DFT-PBEsol run on Mn5Co2 [C2/c], (110) surface, 7.9 Å film (remark: doubtful) finished: calculated band-gap energy = 0.00 eV
hybrid DFT (HSE06) run on Ag1 Cu2, (112̄0)-oriented film, ~8 Å thick ({211} of the parent cubic lattice), outermost Ag replaced by Al finished: calculated band-gap energy = 0.00 eV
hybrid DFT (HSE06) run on Cu2 Mg1 S1 Si1 Te3 [Cm] finished: calculated band-gap energy = 1.78 eV
PBEsol+D3(BJ) run on La2 Mg1(001) surface [Cmcm], 14.3 Å slab finished: calculated band-gap energy = 0.00 eV
DFT-PBEsol run on Hg2 S1 Se3 Te1 Zn3 [Pm] finished: calculated band-gap energy = 0.00 eV
hybrid DFT (HSE06) run on hafnium digermanide(0001) surface [P6₂22], 21.0 Å slab finished: calculated band-gap energy = 0.00 eV; vs experimental value: bulk HfGe2 (Cmcm): band gap 0 eV (a metal, no gap)
DFT (LDA) run on AuCrTe2 [R-3m] finished: calculated band-gap energy = 0.00 eV
DFT-PBEsol run on C3 Hf4(101̄1) surface [R3̄m], 14.1 Å slab finished: calculated band-gap energy = 0.00 eV